First-principles data

According to r2SCAN+U, Ni3O12SrTi4 (space group Im-3) has a m_e* (DOS) of 1.0 m₀, an effective conduction band density of states (300 K) of 2.5e+19 per cm³, a ΔE to next CB (same spin) of 0.00 eV, an energy separation to the opposite-spin conduction band minimum of 0.01 eV, an effective mass (holes) of 1.4 m₀ and a density-of-states mass m_d* for holes of 1.7 m₀.

According to r2SCAN, Zr2RhIrBi2 (space group Pm) has an occupation n_4d per Zr atom of 3.0, an occupied Zr 4d band center relative to the valence band maximum of -2.09 eV, an occupation n_4d per Rh atom of 8.4, an occupied Rh 4d band center relative to the valence band maximum of -2.56 eV, an occupation n_5d per Ir atom of 8.1 and an occupied Ir 5d band center relative to the valence band maximum of -2.71 eV.

According to r2SCAN, cotunnite-type H2Mg has an average volume of magnesium atoms by Bader partitioning of 5.4 Å3 and an average volume of hydrogen atoms by Bader partitioning of 9.5 Å3.

At the r2SCAN level, CCo2GeTh (space group Cmcm) shows a magnitude of the spin contribution to the cobalt magnetic moment in the presence of SOC of 0.82 μ_B.

At the r2SCAN+U level, AmFe2O6Sr (space group Pmn21) shows a convex hull distance ΔE_hull of 43 meV per atom, a ρ_calc of 7.56 g/cm3 and an energy of formation including the spin-orbit interaction of -2.462 eV per atom.

According to r2SCAN+rVV10 shifted to the HSE06 gap, F8MgO2V2 (space group C2/m) has a direct optical absorption onset E_onset at 1 μm⁻¹ of 5.46 eV, a computed offset of the absorption onset above the band gap of 0.03 eV, a direct optical absorption onset E_onset at 10 μm⁻¹ of 6.31 eV, a direct contribution to the absorption coefficient at 589 nm of 0.00 per μm and a limiting efficiency of a 0.5-micrometre-thick solar cell based on the direct absorption spectrum of 0.0 %.

At the r2SCAN level, CuMg3Rh4 (space group Pmmm) shows a mean atomic volume of 14 Å3/atom.

According to HSE06, BaMn2Nd2O7 (space group I4/mmm) (remark: 4f moments left out) has a largest sphere-integrated Mn moment magnitude of 3.47 μ_B.

According to r2SCAN, NbW2 (space group P-3m1) has a density of states at the Fermi level of 0.41 per eV per atom.

At the r2SCAN level, Cu2Pt7Sr3 (space group R-3m) shows a reflectance at 450 nm of 54 %, a reflectance at 550 nm of 61 %, a reflectance at 633 nm of 62 % and a reflectance at 650 nm of 63 %.

According to r2SCAN, La3Pd2Ru (space group Cmmm) has an interband part of Im ε(ω) at a photon energy of 3 eV of 12 and an interband part of Im ε(ω) at a photon energy of 5 eV of 9.2.

According to r2SCAN, the 99Ru Mössbauer spectrum of Sc6MnRu5 (space group Immm) has an average isomer shift relative to Ru metal of -0.11 mm/s.

According to r2SCAN, B4Cr2V (space group Immm) has a second-order elastic constant C11 of 586 GPa, a second-order elastic constant C12 of 100 GPa, a second-order elastic constant C13 of 99.6 GPa, a second-order elastic constant C22 of 359 GPa, a second-order elastic constant C23 of 87.7 GPa and a second-order elastic constant C33 of 546 GPa.

According to r2SCAN+rVV10, EuIn2As2 (space group P63/mmc) has a reflectance at 450 nm of 44 %, a reflectance at 550 nm of 38 %, a reflectance at 633 nm of 34 % and a reflectance at 650 nm of 34 %.

At the r2SCAN+rVV10 shifted to the HSE06 gap level, HgIPo (space group C2/m) shows a refractive index n along [010] at λ = 589 nm of 3.16, a refractive index n for 589 nm light polarised at 30° to the c axis of 3.15 and a n(589 nm) at 36° from the a axis of 4.35.

According to r2SCAN+rVV10, K3AgU3S8 (space group R-3m) has a magnetization M of 0.4 μ_B/atom.

According to r2SCAN, FeNi9V2 (space group P4/mmm) has an interband part of Im ε(ω) at a photon energy of 0.5 eV of 56, an interband part of Im ε(ω) at a photon energy of 0.75 eV of 53, an interband part of Im ε(ω) at a photon energy of 1 eV of 57, an interband part of Im ε(ω) at a photon energy of 1.25 eV of 64, an interband part of Im ε(ω) at a photon energy of 1.5 eV of 56 and an interband part of Im ε(ω) at a photon energy of 2 eV of 45.

According to r2SCAN, Bi2IO4Tb (space group P4/mmm) has a shear modulus of 41.4 GPa, a tensile modulus of 105 GPa, a Poisson's coefficient ν of 0.26, a ρ_calc of 8.58 g/cm3, a bulk modulus of 66.0 GPa and an A^U of 1.3.

At the r2SCAN+U level, B4F3FeKO6 (space group P21/c) shows a mean Bader charge on potassium atoms of 0.92 e, a mean Bader charge on iron atoms of 1.55 e, a mean Bader charge on boron atoms of 2.45 e, a mean Bader charge on oxygen atoms of -1.61 e and a mean Bader charge on fluorine atoms of -0.87 e.

At the r2SCAN level, NSe5Ti4 (space group C2/m) shows a mean Bader charge on titanium atoms of 1.63 e, a mean Bader charge on nitrogen atoms of -1.92 e and a mean Bader charge on selenium atoms of -0.92 e.

At the r2SCAN level, Ge3Ir4Sr2Zr (space group P-4m2) shows an unscreened plasma frequency of 3.02 eV, a root-mean-square Fermi velocity of 3.79 ×10⁵ m/s, an electrical resistivity times electron MFP of 21.6 ×10⁻¹⁶ Ω m², a min. plasma freq. of 2.14 eV, a highest plasma frequency ω_p in any direction of 3.37 eV and a product of resistivity and electron mean free path along the most favourable axis of 17.2 ×10⁻¹⁶ Ω m².

At the r2SCAN level, MgNbZn6 (space group P4/mmm) shows a N_4d(E_F) of Nb in states/(eV·Nb atom) of 1.78 and a N_3d(E_F) of Zn in states/(eV·Zn atom) of 0.015.

According to r2SCAN, Ni2Pt8Ti (space group C2/m) has a magnitude of the spin contribution to the nickel magnetic moment in the presence of SOC of 0.87 μ_B, a magnitude of the spin contribution to the platinum magnetic moment in the presence of SOC of 0.14 μ_B and a net spin moment with SOC of 2.56 μB per formula unit.

At the r2SCAN level, Sr4RhAu (space group P4/mmm) shows an occupation n_4d per Rh atom of 9.1, an occupied Rh 4d band centre relative to E_F of -1.49 eV, an occupation n_5d per Au atom of 9.9 and an occupied Au 5d band centre relative to E_F of -4.85 eV.

According to r2SCAN, La2P2Pt (space group P63/mmc) has a density of states at the Fermi level with spin-orbit coupling of 0.21 per eV per atom and a cohesive energy with SOC of 5.57 eV per atom.

According to r2SCAN, HMgP (space group C2) has a ΔE_f of -0.5 eV per atom.

At the r2SCAN level, RhY2Zn6 (space group P-3m1) shows a shortest Rh–Zn bond length of 2.57 angstrom and a shortest Y–Zn bond length of 3.00 angstrom.

At the r2SCAN level, AlNa3O3 (space group P21/c) shows an average volume of sodium atoms by Bader partitioning of 8.8 Å3, an average volume of aluminum atoms by Bader partitioning of 3.6 Å3 and an average volume of oxygen atoms by Bader partitioning of 20.2 Å3.

According to r2SCAN, LaOSe (space group Cmce) has an effective mass of electrons of 0.52 m₀.

At the r2SCAN level, GaRu5V4 (space group P4/mmm) shows a product of resistivity and electron mean free path along the least favourable axis of 48.9 ×10⁻¹⁶ Ω m² and a spin polarisation of the current of 17 %.

According to r2SCAN, N14P8Sr (space group Cmcm) has a shear modulus of 77.8 GPa, a tensile modulus of 196 GPa, a Poisson's coefficient ν of 0.26, a ρ_calc of 3.27 g/cm3, a bulk modulus of 132 GPa and an A^U of 0.50.

According to r2SCAN, Mn3Pt12W (space group P4/mmm) has a shortest Mn–Pt bond length of 2.73 angstrom, a d_NN(Pt–Pt) of 2.74 angstrom and a shortest W–Pt bond length of 2.74 angstrom.